formula	case	functional	remark	result
a-InGaZnO₄ model prepared by cooling at 270 K/ps	In atom (neighbours O at 2.02, 2.11, 2.16, 2.20 and 2.26 Å; nearest metal Zn at 3.03 Å; 5.02 Å from the defect) at an O vacancy (charge +1; the missing O was bonded to 2 In and 2 Zn; nearest metals Zn at 1.9 Å, In at 2.2 Å, In at 2.3 Å, Zn at 2.5 Å and Zn at 3.2 Å)	LAK on r2SCAN geometries	a learned potential made the glass; this form is never the stable one in HSE06	net s spin on the atom (in its PAW sphere) 0.004 electrons; net p spin on the atom (in its PAW sphere) 0.002 electrons; net d spin on the atom (in its PAW sphere) 0.000 electrons
a-InGaZnO (In:Ga:Zn = 5:1:6)	H atom (neighbours Zn at 1.63 Å (which has 3 O), Zn at 1.76 Å (4 O); nearest O at 2.37 and 2.42 Å) at interstitial H (charge 0; as H on metal; nearest metals Zn at 1.6 Å, Zn at 1.8 Å, Zn at 2.4 Å, Zn at 3.2 Å and Zn at 3.3 Å)	HSE06 on r2SCAN geometries	a learned potential made the glass; the structure isn't a minimum in HSE06; this form is never the stable one in HSE06	net s spin on the atom (in its PAW sphere) 0.103 electrons
a-InGaZnO (In:Ga:Zn = 1:3:6)	In atom (neighbours O at 2.06, 2.07, 2.10, 2.13 and 2.24 Å; nearest metal Zn at 3.20 Å; 5.04 Å from the defect) at an O vacancy (charge +1; the missing O was bonded to 2 Ga and 1 Zn; nearest metals Ga at 1.7 Å, Zn at 2.6 Å, Zn at 3.1 Å, Ga at 3.2 Å and Zn at 3.5 Å)	HSE06 on r2SCAN geometries	a learned potential made the glass; this form is never the stable one in HSE06	net s spin on the atom (in its PAW sphere) 0.009 electrons; net p spin on the atom (in its PAW sphere) 0.004 electrons; net d spin on the atom (in its PAW sphere) 0.001 electrons
a-InGaZnO (In:Ga:Zn = 5:1:3)	In atom (neighbours O at 2.11, 2.11, 2.18, 2.22, 2.24 and 2.28 Å; nearest metal Zn at 3.13 Å; 4.56 Å from the defect) at interstitial H (charge 0; as H on metal; nearest metals Zn at 1.8 Å, In at 2.0 Å, In at 2.7 Å, Zn at 2.9 Å and Zn at 3.6 Å)	LAK on r2SCAN geometries	a learned potential made the glass; the structure isn't a minimum in HSE06; this form is never the stable one in HSE06	net s spin on the atom (in its PAW sphere) -0.001 electrons; net p spin on the atom (in its PAW sphere) 0.001 electrons; net d spin on the atom (in its PAW sphere) 0.003 electrons
amorphous Ga-Zn oxide (Ga:Zn = 2:1)	Zn atom (neighbours O at 1.93, 1.95, 1.99 and 2.01 Å; nearest metal Zn at 2.86 Å; 4.47 Å from the defect) at an O vacancy holding two H (charge +1; as two H on metals; the missing O was bonded to 2 Ga and 1 Zn; nearest metals Zn at 1.8 Å, Ga at 1.9 Å, Ga at 2.2 Å, Ga at 3.0 Å and Ga at 3.3 Å)	HSE06 on r2SCAN geometries	a learned potential made the glass; the structure isn't a minimum in HSE06; this form is never the stable one in HSE06	net s spin on the atom (in its PAW sphere) -0.001 electrons; net p spin on the atom (in its PAW sphere) 0.002 electrons; net d spin on the atom (in its PAW sphere) 0.005 electrons
non-crystalline Ga-Zn oxide of metal composition Ga:Zn = 5:1	Ga atom (neighbours O at 1.86, 1.87, 1.88 and 1.90 Å; nearest metal Ga at 2.90 Å; 2.06 Å from the defect) at an O vacancy (charge +1; the missing O was bonded to 3 Ga; nearest metals Ga at 1.9 Å, Ga at 2.1 Å, Ga at 2.2 Å, Zn at 2.9 Å and Ga at 3.0 Å)	LAK on r2SCAN geometries	a learned potential made the glass; it may ionize in a larger cell; this form is never the stable one in HSE06	net s spin on the atom (in its PAW sphere) 0.010 electrons; net p spin on the atom (in its PAW sphere) 0.007 electrons; net d spin on the atom (in its PAW sphere) 0.005 electrons
amorphous In-Ga-Zn oxide (In:Ga:Zn = 1:3:2)	H atom (neighbours Zn at 1.60 Å (which has 3 O), Ga at 1.95 Å (4 O); nearest O at 2.46 and 2.52 Å) at an O vacancy holding one H (charge 0; as H on metal; the missing O was bonded to 2 Ga and 1 Zn; nearest metals Ga at 1.9 Å, Zn at 1.9 Å, Ga at 2.5 Å, Ga at 3.2 Å and In at 3.4 Å)	LAK on r2SCAN geometries	a learned potential made the glass; this form is never the stable one in HSE06	net s spin on the atom (in its PAW sphere) 0.002 electrons
amorphous Ga-Zn oxide (Ga:Zn = 1:5)	O atom (neighbours Zn at 1.91 Å (which has 4 O), Zn at 1.92 Å (5 O), Zn at 1.96 Å (4 O), Zn at 2.22 Å (5 O); 2.51 Å from the defect) at interstitial H (charge 0; as H on metal; nearest metals Zn at 1.8 Å, Zn at 1.8 Å, Zn at 2.7 Å, Zn at 2.9 Å and Zn at 2.9 Å)	HSE06 on r2SCAN geometries	a learned potential made the glass; this form is never the stable one in HSE06	net s spin on the atom (in its PAW sphere) 0.003 electrons; net p spin on the atom (in its PAW sphere) 0.084 electrons